Computed values

At the r2SCAN level, an O atom (bonded to 1 In, 2 Ga and 1 Zn; 3.06 Å from the defect) at an O vacancy holding one H (charge -1; as H on metal; the missing O was bonded to 1 Ga and 2 Zn; nearest metals Zn at 1.3 Å, Zn at 1.6 Å, Ga at 1.7 Å, In at 3.1 Å and Zn at 3.5 Å) in low-density non-crystalline InGaZnO4 (mass density 5.24 g/cm³) (remark: not checked against measurements; a learned potential made the glass; metals trap two of the electrons, and in HSE06 such forms are almost never as stable as charge +1; without the cell's charged background, about 0.2 eV higher per unit of positive charge; with the core hole its sign may differ) shows an O 1s XPS binding energy shift (initial-state approximation) referenced to the mean of all O sites in the defect-free film of -0.17 eV and an initial-state contribution to the O 1s binding energy shift, referenced to the same atom with no defect present of -0.02 eV.